Calculations on Ca₄Bi₂O₉ [P3̄c1] with DD-r²SCANH with spin-orbit coupling yield a bandgap difference (lowest direct − fundamental, DD-r2SCANH) of 0.07 eV. With DD-r²SCANH, we obtain for KLi₂BO₃ [Pnma] a bandgap difference (lowest direct − fundamental, DD-r2SCANH) of 0.00 eV. Calculations on B₆As [R3̄m] with DD-r²SCANH with spin-orbit coupling yield a bandgap difference (lowest direct − fundamental, DD-r2SCANH) of 0.16 eV. Calculations on AgIn₃P₂Se₂ [P4̄m2] with DD-r²SCANH with spin-orbit coupling yield a bandgap difference (lowest direct − fundamental, DD-r2SCANH) of 0.00 eV. Calculations on double perovskite La₂MgTiO₆ with DD-r²SCANH with spin-orbit coupling yield a bandgap difference (lowest direct − fundamental, DD-r2SCANH) of 0.00 eV. Calculations on C₁₀N₂SeF₆ [P2₁] with DD-r²SCANH with spin-orbit coupling yield a bandgap difference (lowest direct − fundamental, DD-r2SCANH) of 0.32 eV. With DD-r²SCANH with spin-orbit coupling, we obtain for RbSF₅ [Pnma] a bandgap difference (lowest direct − fundamental, DD-r2SCANH) of 0.00 eV. With DD-r²SCANH with spin-orbit coupling, we obtain for Ca₂Pd₃O₈ [C2/m] a bandgap difference (lowest direct − fundamental, DD-r2SCANH) of 0.13 eV. With DD-r²SCANH with spin-orbit coupling, we obtain for La2O2Te [I4/mmm] a bandgap difference (lowest direct − fundamental, DD-r2SCANH) of 0.18 eV. Calculations on ZrNF [P2₁/c] with DD-r²SCANH with spin-orbit coupling yield a bandgap difference (lowest direct − fundamental, DD-r2SCANH) of 0.47 eV. With DD-r²SCANH with spin-orbit coupling, we obtain for K2Te [Fm-3m] a bandgap difference (lowest direct − fundamental, DD-r2SCANH) of 0.06 eV. With DD-r²SCANH, we obtain for Ca(N₃)₂ [Fddd] a bandgap difference (lowest direct − fundamental, DD-r2SCANH) of 0.00 eV. With DD-r²SCANH with spin-orbit coupling, we obtain for sulvanite-type Cu₃NbTe₄ a bandgap difference (lowest direct − fundamental, DD-r2SCANH) of 0.55 eV. Calculations on LiCa3Si2N5 [C2/c] with DD-r²SCANH yield a bandgap difference (lowest direct − fundamental, DD-r2SCANH) of 0.01 eV. Calculations on zincblende BePo with DD-r²SCANH with spin-orbit coupling yield a bandgap difference (lowest direct − fundamental, DD-r2SCANH) of 0.25 eV. With DD-r²SCANH with spin-orbit coupling, we obtain for Ag₂BeSnS₄ [I4̄] a bandgap difference (lowest direct − fundamental, DD-r2SCANH) of 0.00 eV.